DFT results

As2BaBe2 (I4/mmm)
functional: MACE-MPA-0 (machine-learned potential)
remark: without LO-TO splitting
highest optical phonon frequency at Γ: 544 1/cm

Nb2VRh (P4/mmm)
functional: SG4
remark: without LO-TO splitting
highest optical phonon frequency at Γ: 275 1/cm

CoNiW2 (Pmm2)
functional: DFT (PBEsol)
remark: without LO-TO splitting
highest optical phonon frequency at Γ: 263 1/cm

AsNiTi (P6_3/mmc), at the lattice parameters of HfNiAs
functional: HSE06 hybrid DFT
remark: without LO-TO splitting
highest optical phonon frequency at Γ: 332 1/cm

Ba2AsPS6 (R3)
functional: HSE06+D3(BJ)
remark: without LO-TO splitting
highest optical phonon frequency at Γ: 639 1/cm

Zr3In (Pmmm)
functional: WC
remark: without LO-TO splitting
highest optical phonon frequency at Γ: 189 1/cm

CaHfO3 (R3c)
functional: PBEsol0
remark: without LO-TO splitting
highest optical phonon frequency at Γ: 815 1/cm

Hf2MoPd (Fm-3m)
functional: DFT-LDA
remark: without LO-TO splitting
highest optical phonon frequency at Γ: 196 1/cm

W5TaN6 (P3m1)
functional: DFT (PBEsol)
remark: without LO-TO splitting
highest optical phonon frequency at Γ: 748 1/cm

1T-TaTe2 (P-3m1)
functional: HSE06+D3(BJ)
remark: without LO-TO splitting
highest optical phonon frequency at Γ: 236 1/cm

Cd2Cu2MgSr (P-3m1)
functional: PET-OMAD-S (machine-learned potential)
remark: without LO-TO splitting
highest optical phonon frequency at Γ: 211 1/cm

NbPt3Ta (Cmcm)
functional: DFT (PBEsol)
remark: without LO-TO splitting
highest optical phonon frequency at Γ: 244 1/cm